Computed values

Within rev-vdW-DF2//r²SCAN+rVV10, the reaction Hf(OtBu)4 → Hf(OtBu)3* + OtBu* (Hf(OtBu)4 = tetrakis(tert-butoxo)hafnium) at a full inhibitor layer of trimethoxy(propyl)silane (bound by Si(nPr)(OMe)3 → SiC6H15O3* + ½ H2; 1.9 per nm²), less one molecule per cell, on bare Ru(0001) (1.57 nm² cell) (remark: not checked against measurements) is found to have an apparent barrier (transition state vs. separated reactants) of 1.47 eV, an activation energy from the adsorbed state of 2.48 eV, a shift of the transition-state energy by the inhibitor, inhibited less uninhibited surface, each at its best site of 3.13 eV and a ΔE_rxn (separated reactants → adsorbed products) of 0.47 eV.
Rh4 adsorbed on CH₃-terminated α-cristobalite SiO₂(101) (4.9 Si-CH₃/nm²) was studied in r²SCAN+rVV10 (remark: this method missed its lab check; reactions weren't searched for, so a lower one may exist), where its energy of a surface-bond-breaking form relative to the ground-state intact form equals -0.37 eV.
Within r²SCAN molecular dynamics, the recoil ejection of F from the surface of (100)-oriented Si₀.₅Ge₀.₅ (2×1 reconstruction, starting termination of one H per dimer atom, subsequent HF uptake of 0.8 nm⁻²) (F coordinated to 1 Si of the surface and sitting 0.76 Å below the top atom, one run after a 8.212 eV kick straight out along the normal, lateral cell area 1.22 nm², 0 K) is found to have a ΔE_pot at 6 fs of 0.82 eV, a ΔE_pot at 12.54 fs of 2.17 eV, a ΔE_pot at 18.66 fs of 3.22 eV, a ΔE_pot at 27.06 fs of 4.31 eV, a ΔE_pot at 37.56 fs of 5.21 eV and a ΔE_pot at 49.56 fs of 5.84 eV.
Within ωB97X-D3(BJ), gaseous Al(OEt)3 (name: triethoxoaluminium) is found to have a centre-to-ligand Al–O distance of 1.687 angstrom and a θ_O-Al-O of 120 °.
A niobium-for-gallium substitution (Nb(Ga)) in monoclinic gallium oxide (global-minimum configuration found for each charge state) was studied in DFT-HSE06 (remark: the supercell may bias an open shell's anisotropy; not checked against measurements), where its formation energy change ΔE_form at the VBM for defect charge +1 and a -1.5% hydrostatic change in cell volume equals 106 meV, its formation energy change ΔE_form at the VBM for defect charge +1 and a +1.5% hydrostatic change in cell volume equals -102 meV, its change in defect formation energy at -2% biaxial strain in the (001) plane for charge state +1, with the Fermi level at the VBM equals 211 meV, its change in defect formation energy at +2% biaxial strain in the (001) plane for charge state +1, with the Fermi level at the VBM equals -126 meV, its strain-induced shift in formation energy for charge state q = +1 with EF at the valence band maximum, uniaxial stress along [100], ε = -1% equals 2 meV and its strain-induced shift in formation energy for charge state q = +1 with EF at the valence band maximum, uniaxial stress along [100], ε = +1% equals 0 meV.
the aqueous cleavage of the Sn-O bond of Sn(OH)3-OSn(OH)3 (a cluster model of SnO2) by acid hydrolysis with H3O⁺ (3 further explicit waters, etchant at 1 mol/L, hydrolysis) was studied in r²SCAN-D4/SMD//B3LYP-D4 (remark: this method missed its lab check; the change with temperature is unreliable; the metal has fewer neighbors than in many solids, so may react far more easily than its film; the metal may hold too few waters; ωB97M-V's barriers on metals are below measured ones; forms with a further bridge, which can be much lower, were left out), where its log10 of the reaction rate per bond in 1/s from the Eyring equation at 80 °C with 1 M etchant equals 5.8 and its log10 of the reaction rate per bond in 1/s from the Eyring equation at 160 °C with 1 M etchant equals 7.1.
Al(EtCp) adsorbed on Al/Co-terminated CoAl(110) was studied in RPBE//rev-vdW-DF2 (remark: the same calculation in rev-vdW-DF2 missed its lab check), where its adsorption energy E_ads (negative = bound) equals -2.26 eV and its formation energy referenced to solid Al and gas-phase CH₄ and H₂ equals 6.45 eV.
Within HSE06 on r²SCAN+rVV10 geometries, polar orthorhombic (Pca21) HfO2 with Se on 6.25% of the anion sites (free of stress, Hf₃₂O₆₀Se₄ per cell, easiest unconstrained route found for 180° polarization switching in 32 formula units) is found to have a computed energy gap (at the transition state) of 3.4 eV.
orthorhombic Pca2₁ Hf₀.₅Zr₀.₅O₂ (film constrained in plane to the (111) net of the polar phase, biaxially strained by 0%, own lowest-energy orientation, alloy modeled by one Hf₁₆Zr₁₆O₆₄ SQS) was studied in DFT-PBEsol (remark: not checked against measurements), where its film energy relative to the polar orthorhombic phase (Pca2_1) film equals 0.0 meV per formula unit.
Within a collision-limit estimate on r²SCAN-D4//PBE0-D3(BJ), the gas-phase reaction Mo(tBu)F5 → MoF5 + tBu (remark: not checked against measurements) is found to have a log10 of the upper limit to the high-pressure-limit rate constant (s⁻¹) at 200 °C of 8.8, a log10 of the upper limit to the high-pressure-limit rate constant (s⁻¹) at 300 °C of 10.8 and a log10 of the upper limit to the high-pressure-limit rate constant (s⁻¹) at 400 °C of 12.2.
Within HSE06-D3(BJ)//r²SCAN+rVV10, the reaction [C2H3O2]* + Hf(OtBu)4 → OtBu* + [C2H3O2]Hf(OtBu)3 (Hf(OtBu)4 = tetrakis(tert-butoxo)hafnium) at a full inhibitor layer of acetic acid (bound by AcOH + NH2* → C2H3O2* + NH3; 4.3 per nm²), less one molecule per cell, on a-Si₃N₄ slab terminated by NH₂ (4.3 nm⁻²) and NH (4.3 nm⁻²) (simulation cell cross-section 1.16 nm²) (remark: not checked against measurements; an unconfirmed saddle; crowded by its periodic images; its edge-sharing tetrahedra may be unusually reactive; one patch of a glass that a learned potential made; the slab has a lower form) is found to have an activation energy from the adsorbed state of 3.43 eV.
the cleavage of NH* to H* + N* on Ir(111) predosed to a coverage of 7.8 NH/nm² (cell cross-section 1.03 nm^2) was studied in rev-vdW-DF2 (remark: not checked against measurements), where its energy of reaction with all species adsorbed separately equals -0.13 eV.
An O atom (bonded to 3 Hf at 2.04 to 2.23 Å; 5.2 Å into the amorphous HfO2 from the electrode's outer plane) in a stack of Ru(0001)/amorphous HfO₂/Ru(0001) stack was studied in LAK ΔSCF on r²SCAN geometries (remark: atoms' shifts narrowly missed their lab check; one small model of the interface; the stack has a lower, rebuilt form; the oxide's binding energies are probably too high), where its O 1s core-electron binding energy (CEBE) from the Fermi level, with one-line calibration to experiment equals 529.99 eV.
The etch step NF3(g) → F (on 2 Cu) + NF2 (on 3 Cu) (NF3 breaking its N-F bond) on (100)-oriented copper with a clean surface (1.01 nm^2 surface supercell) was studied in transition-state theory on rev-vdW-DF2//r²SCAN+rVV10 (remark: not checked against measurements), where its log10 of the rate per vacant site in s⁻¹ for barrier crossing from the gas phase, 1 Torr and 25 °C equals 1.8, its log10 of the rate per vacant site in s⁻¹ for barrier crossing from the gas phase, 1 Torr and 250 °C equals 2.2, its log10 of the rate per vacant site in s⁻¹ for barrier crossing from the gas phase, 1 Torr and 600 °C equals 2.6 and its log10 of the kinetic constant in s⁻¹ for the adsorbed molecule passing over the barrier at 25 °C equals 11.1.
The reaction RuCp2 → C10H9Ru* + H* (by C-H scission, on the surface's metal atoms; RuCp2 = bis(cyclopentadienyl)ruthenium) at a full inhibitor layer of bis(dimethylamino)dimethylsilane (bound by SiMe2(NMe2)2 → SiC4H12N* + C2H6N*; 1.1 per nm²), less one molecule per cell, on TiN (100), bare (at a gas pressure of 10 Pa, in a 1.78 nm² simulation cell) was studied in transition-state theory on optB88-vdW//r²SCAN+rVV10 (remark: not checked against measurements; an unconfirmed saddle; other bonds change too; with estimated vibrations), where its base-10 logarithm of the reverse rate coefficient in s⁻¹ at 250 °C equals 9.6.
An arsenic-for-oxygen substitution (As(O)) in monoclinic hafnium oxide [P2₁/c, #14] (As relaxed away from the three-coordinate oxygen site, -1 charge state, 1×10²⁰ defects per cm³, electron–phonon scattering not included) was studied in HSE06 (partly with r²SCAN force constants) + T-matrix and Boltzmann transport (remark: the same calculation in r2SCAN missed its lab check on dopants that give free carriers; the defect's scattering is probably a little low; the host's anharmonic force constants fit less well than usual), where its avg. phonon-defect relaxation rate 1/τ_def (f = 1.5 THz) equals 9.9 ns⁻¹, its avg. phonon-defect relaxation rate 1/τ_def (f = 2 THz) equals 79 ns⁻¹, its avg. phonon-defect relaxation rate 1/τ_def (f = 3 THz) equals 100 ns⁻¹, its avg. phonon-defect relaxation rate 1/τ_def (f = 4 THz) equals 96 ns⁻¹, its avg. phonon-defect relaxation rate 1/τ_def (f = 6 THz) equals 140 ns⁻¹ and its avg. phonon-defect relaxation rate 1/τ_def (f = 8 THz) equals 140 ns⁻¹.
HCl on I/Rh(111) at an I precoverage of 6.0 atoms/nm² (cell cross-section 1.01 nm^2) was studied in r²SCAN+rVV10//rev-vdW-DF2 (remark: the same calculation in rev-vdW-DF2 missed its lab check on clean surfaces; the slab's lower magnetic state isn't used; it binds differently on the clean surface), where its ΔΔE_ads vs. clean surface (positive = weaker binding) equals 0.00 eV.
Within DFT-r2SCAN, interstitial H in amorphous In-Zn oxide (In:Zn = 5:1) (charge +1, as a hydroxyl whose O is bonded to In at 2.17 Å, In at 2.25 Å, In at 2.25 Å, with the next O 1.87 Å from H) (remark: a learned potential made the glass; this method's wavenumbers just missed their lab check) is found to have an O-H stretching vibration wavenumber without anharmonic correction of 3296 cm-1, a R_O-H of 0.987 angstrom and a net Bader charge of H of 0.61 e.
Within DFT-PBEsol, oxygen diffusing interstitially in ZB gallium arsenide (path: the lowest for long-range travel, charge 0) (remark: the same calculation in r2SCAN missed its lab check) is found to have a ΔVm (> 0 if the migration barrier rises under compression) of 0.6 Å^3, a biaxial strain sensitivity of the activation energy for migration, (001) plane, tension positive, signed minimum over orientations of -19 meV/%, a strain derivative of the migration barrier for biaxial strain in the (001) plane (tensile positive), maximum over orientations of 30 meV/%, a lowest (signed) strain coefficient of the migration energy among orientations, under uniaxial tension along [110] of -9 meV/% and a maximum strain derivative of the migration barrier over orientations, uniaxial stress along [110] (tensile strain positive) of 33 meV/%.
Within ωB97M-V//ωB97X-D3(BJ), gaseous TaCl5(C2H4) (name: pentachloro(ethylene)tantalum) (remark: not checked against measurements) is found to have a vertical ionization potential of 10.72 eV, an adiabatic ionization energy (rearranged cation) of 9.35 eV, an electron affinity (vertical) of 2.40 eV, an EA (adiabatic) of 2.84 eV and an anion VDE of 3.46 eV.
Al in place of one Sc atom 2.6 Å below the Al/Sc-terminated Al3Sc(111) surface was studied in rev-vdW-DF2, where its height of Al relative to the top atomic plane of the clean surface equals -2.41 angstrom, its deviation of the aluminum atom from the regular lattice position equals 0.18 angstrom, its r(Al–Al) to the nearest neighbouring Al atom equals 2.85 angstrom, its q_Bader(Al) equals 0.08 e and its maximum host-atom displacement equals 0.06 angstrom.
Cobalt in an interstitial position (Coᵢ) in 2H-tungsten diselenide was studied in r²SCAN+rVV10, where its QTAIM charge of the Co atom with the defect in the +1 charge state equals 0.54 e, its QTAIM charge of the Co atom with the defect in the 0 charge state equals 0.33 e and its QTAIM charge of the Co atom with the defect in the -1 charge state equals 0.19 e.
the aqueous cleavage of the As-O bond of As(OH)2-OAs(OH)2 (a cluster model of the native oxide of a III-V compound of As) by H3PO4 (extra explicit H2O: 3, etchant: 1 mol/L, pathway: direct, no adduct) was studied in PBE0-D3(BJ)/SMD//B3LYP-D4 (remark: this method missed its lab check; the change with temperature is unreliable), where its log10 of the reaction rate per bond in 1/s from the Eyring equation at 80 °C with 1 M etchant equals 2.6 and its log10 of the reaction rate per bond in 1/s from the Eyring equation at 160 °C with 1 M etchant equals 3.0.
Within DFT-r2SCAN, the polar Pca2₁ phase of ZrO₂ with 3.12 cat.% Ca and compensating vacancies on 1.56% of O sites (single-domain (111) epitaxial film at +2% in-plane biaxial strain, single Zr₃₁CaO₆₃ SQS, 1 ∥ long axis, 3 ∥ polarization defined relative to the fluorite phase) (remark: not checked against measurements) is found to have an elastic stiffness coefficient c44 (Voigt notation) of 71 GPa, an elastic stiffness coefficient c55 (Voigt notation) of 52 GPa and an elastic stiffness coefficient c66 (Voigt notation) of 87 GPa.